Calculated properties

tetragonal Sr$_2$SnSb$_2$ (space group P4/mbm, #127) by r²SCAN+rVV10 => average Bader volume per Sr atom 20.9 Å3, average Bader volume per Sn atom 39.7 Å3, average Bader volume per Sb atom 40.0 Å3
hexagonal NbNiAu (space group P-6m2, #187) by r2SCAN meta-GGA => average Bader volume per Nb atom 13.7 Å3, average Bader volume per Ni atom 13.0 Å3, average Bader volume per Au atom 18.5 Å3